* trigonal K2NiC2 (#164): r2SCAN+rVV10 net magnetic moment μ 0.0 μB per atom
* CaAl2Si2O8 (P21): r2SCAN net magnetic moment μ 0.0 μB per atom
* Li3Ni2RuO6 (C2/m): HSE06 net magnetic moment μ 0.0 μB per atom
* trigonal Zr(HPO3)2 (#164): r2SCAN+rVV10 net magnetic moment μ 0.0 μB per atom
* monoclinic NaMnF5 (#12): r2SCAN net magnetic moment μ 0.0 μB per atom
* defect chalcopyrite ZnIn2Te4: HSEsol net magnetic moment μ 0.0 μB per atom
* monoclinic Na2AgCu3O6 (#12): r2SCAN+rVV10 net magnetic moment μ 0.0 μB per atom
* triclinic As4S7 (#1): r2SCAN+D4 net magnetic moment μ 0.0 μB per atom
* nowackiite (Cu6Zn3As4S12): r2SCAN net magnetic moment μ 0.0 μB per atom
* orthorhombic CoInCl3 (#62): r2SCAN+U net magnetic moment μ 0.0 μB per atom
* trigonal CoMnPdF6 (#149): r2SCAN+U net magnetic moment μ 0.7 μB per atom
* tetragonal Ta5Co3 (#140): PBE net magnetic moment μ 0.0 μB per atom
* tetragonal TaW2 (#139): PBE net magnetic moment μ 0.0 μB per atom
* orthorhombic FeZrF6 (#71): r2SCAN+U net magnetic moment μ 0.0 μB per atom
* orthorhombic MgNi2B2 (#65): r2SCAN net magnetic moment μ 0.0 μB per atom
* triclinic V3Cl5F (#2): r2SCAN+U+rVV10 net magnetic moment μ 0.0 μB per atom